compound	system	functional	remark	result
amorphous phase of In-Ga-Zn-O with 2:3:1 cation stoichiometry	O atom (bonded to 2 Ga and 1 Zn; 3.00 Å from the defect) at interstitial H (charge -1; as H on metal; nearest metals Zn at 1.7 Å, Ga at 2.0 Å, In at 2.2 Å, In at 2.3 Å and Zn at 2.9 Å)	LAK on r2SCAN geometries	such values missed their lab check; a learned potential made the glass; usually not the lowest form at this charge	quadrupole coupling C_Q of ¹⁷O 4.57 MHz
Mo(CH2CHCHCH2)3* → Mo(CH2CHCHCH2)2(CH2CHCHCH)* + H* on Mo(110) already carrying 9.1 × 10¹⁴ NH/cm²	A = 1.75 nm²	harmonic transition-state theory on r2SCAN+rVV10//rev-vdW-DF2	the same calculation in rev-vdW-DF2 missed its lab check on clean surfaces' barriers; an adsorbed state may be short-lived; the layer has a lower arrangement that the search missed; the barrier may be too low, as DFT didn't follow the whole path; may be too fast, as any rise to the separated fragments isn't counted	log10 of the forward rate constant in s⁻¹ (200 °C) 4.2; log10 of the forward rate constant in s⁻¹ (300 °C) 5.7; log10 of the forward rate constant in s⁻¹ (400 °C) 6.8
•Si≡(Ge,O,Si) dangling bond near the interface of the HfO2/SiO2/Si0.5Ge0.5(001) stack with the Si0.5Ge0.5 strained to Si	0.7 Å into the Si0.5Ge0.5 from interface 1, the upper (001) face of Si0.5Ge0.5 against SiO2, total charge 0, reaction: among the atoms of Si• + H2S, a step that breaks Ge-Si, Hf-S and S-H and forms Si-H and Si-S	HSE06 + transition-state theory with a kT/h prefactor	one path at one site in one model; a more direct path may be much lower; not checked against measurements	log10 of the zero-point-corrected forward rate per second (at 125 °C) -10.6; log10 of the zero-point-corrected forward rate per second (at 400 °C) -0.8; log10 of the zero-point-corrected reverse rate per second (at 125 °C) -9.3; log10 of the zero-point-corrected reverse rate per second (at 400 °C) 0.0
uncovered (100) face of copper	Mo atom (in C5MoO5; bonded to 5 C, and to 4 Cu of the surface) of reacted Mo(CO)6 (split into C5MoO5 (on Cu) and CO (on Cu)), coverage = 0.99/nm2	r2SCAN ΔSCF on r2SCAN+rVV10 geometries	not checked against measurements; other products may be lower; less sure for a transition metal in a compound	core-level Mo 3d5/2 binding-energy shift (relative to Mo bonded to 6 C in gaseous hexacarbonylmolybdenum, after adding the adsorbate-free surface's work function) -2.26 eV; initial-state part of the Mo 3d5/2 shift (relative to Mo bonded to 6 C in gaseous hexacarbonylmolybdenum, after adding the adsorbate-free surface's work function) 0.08 eV; final-state (screening) part of the Mo 3d5/2 shift (relative to Mo bonded to 6 C in gaseous hexacarbonylmolybdenum, after adding the adsorbate-free surface's work function) -2.34 eV